First-principles data

Within GFN1-xTB (tight binding), Ge3C [P3m1] (-1.6% biaxial strain in the (0001) plane) is found to have a density of states within about 0.2 eV of the Fermi level of 0.132 states/eV per atom, an energy relative to the unstrained cell of 5.406 meV/atom and a mean in-plane stress, positive in tension of -2.978 GPa.
orthorhombic Ta2CrFe3 [Cmcm] was studied in DFT-PBE, where its largest spin moment on one atom equals 0.620 μB.
Within rev-vdW-DF2, monoclinic In5Al2N7 [C2] (under biaxial strain of -0.8% in the (001) plane) is found to have a mean electron effective mass of 0.09 m_e.
A nanosheet of AlN was studied in DFT-PBEsol, where its ionization energy equals 5.4 eV.
Within vdW-DF-cx, monoclinic SnGeO3 [C2/m] (under biaxial strain of +1.5% in the (001) plane) is found to have a hole mass (harmonic mean over directions) of 0.511 m_e.
Within AM05, tetragonal CaRuO3 [I4/mcm] is found to have a density of states within about 0.2 eV of the Fermi level of 0.793 states/eV per atom, a spin polarisation near the Fermi level of -4.47 % and a largest spin moment on one atom of 0.042 μB.
Within DFT-PBE, cubic RuGe [Pm-3m] is found to have a lattice constant a of 3.036 Å, a density of 10.30 g/cm³ and a mean distance to the nearest neighbour of 2.629 Å.
As measured, unstrained BaTiO3 (perovskite, P4mm) has a band gap of 3.3 eV (approximate). tetragonal BaTiO3 [P4mm] (+1.6% biaxial strain in the (100) plane) was studied in HSEsol, where its calculated band gap equals 3.2 eV.